DFT results

compound, space group, system, functional, lowest optical phonon at the zone centre (negative if imaginary) [cm⁻¹]
tetragonal NbSc2Zn, P4/mmm, (100)-plane biaxial strain: -1.2%, HSE, 132.9